Task: estimate the optB88-vdW result for monoclinic W2MoS6 (space group Cm) (remark: doubtful: it includes the strain energy of another functional's geometry).
Answer: ΔH_f -1.04 eV/atom

Task: estimate the GGA-PBEsol result for trigonal Ti3NbAl2C2 (space group P3m1).
Answer: density of states within about 0.4 eV of the Fermi energy 0.377 states/eV per atom

Q: What does AM05 give for Ni incorporated on the Li sublattice in B1 LiH (with 6.25% nickel) (remark: doubtful)?
A: The theoretical largest spacing between adjacent energy levels near the Fermi level is 0.555 eV.

Q: What does DFT-LDA give for the (001) surface of FeSi-type RuSi (space group P213) (4.7 Å film) (remark: doubtful: it includes the strain energy of another functional's geometry)?
A: The surface formation energy is 2.41 J/m2.

Q: What does GGA-PBE give for the cubic ZnPt (001) surface (space group P213) (film thickness 4.9 Å) (remark: doubtful: it includes the strain energy of another functional's geometry)?
A: The surface formation energy is 1.28 J/m2.

Q: What does GGA-PBE give for the trigonal HfNbCN (11-20) surface (space group P3m1) (film thickness 9.3 Å) (remark: doubtful: it includes the strain energy of another functional's geometry)?
A: The surface formation energy is 3.12 J/m2.

Q: What does GGA-PBEsol give for a neutral Zr-on-Ni antisite in cubic Laves phase ZrNi2 (24-atom supercell, Ni-rich conditions) (remark: doubtful: it includes the strain energy of another functional's geometry)?
A: The E_f is 1.56 eV.

Task: estimate the r2SCAN meta-GGA result for a neutral Te vacancy (site 8 of 8) in WTiMo2Te8 (space group P3m1) (36-atom cell).
Answer: density of states within about 0.4 eV of the Fermi energy 0.333 states/eV per atom